First-principles data

one Re atom on free-standing monolayer 1H-MoSe2 with O in place of one Se of the upper face, where it lands from below by r²SCAN+rVV10 (remark: this method missed its lab check) → height relative to the layer mid-plane (negative below) -1.47 Å
single Cs atom on free-standing monolayer 1H-MoSe2 with a V_MoSe3 vacancy complex (one Mo and three neighbouring Se, cut from the upper face), where it lands from above by r²SCAN+rVV10 (remark: this method missed its lab check) → height relative to the layer mid-plane (negative below) 3.50 Å
one V atom on free-standing monolayer GaS with one S vacancy in the upper face, where it lands from below by r²SCAN+rVV10 (remark: this method missed its lab check) → height relative to the layer mid-plane (negative below) -3.70 Å
single Cs atom on freestanding 1T-HfSe2 monolayer with one Se vacancy in the top Se layer, where it lands from above by r²SCAN+rVV10 (remark: this method missed its lab check) → height relative to the layer mid-plane (negative below) 3.30 Å
single Re atom on free-standing monolayer 1H-WS2 with one S of the top layer substituted by O, at the transition state for passing through by r²SCAN+rVV10 → height relative to the layer mid-plane (negative below) 0.40 Å, Bader charge of Re 0.77 e, Hirshfeld-partitioned spin magnetization on Re 0.66 μ_B, M_tot 1 μ_B, minimum Re–O distance 2.10 Å, minimum Re–S distance 2.27 Å
single Ga atom on freestanding h-BN monolayer with a 21.8° tilt grain boundary of pentagon-heptagon (5-7) pairs containing N-N bonds, where it lands from above by r²SCAN+rVV10 (remark: this method missed its lab check) → height relative to the layer mid-plane (negative below) 1.84 Å
single Cs atom on freestanding 1T-HfS2 monolayer with one S vacancy in the top S layer, where it lands from below by r²SCAN+rVV10 (remark: this method missed its lab check) → height relative to the layer mid-plane (negative below) -4.06 Å
single Ga atom on free-standing monolayer 1H-TaS2 with one S of the top layer substituted by O, where it lands from below by rev-vdW-DF2 (remark: the same calculation in r2SCAN+rVV10 missed its lab check) → height relative to the layer mid-plane (negative below) -3.51 Å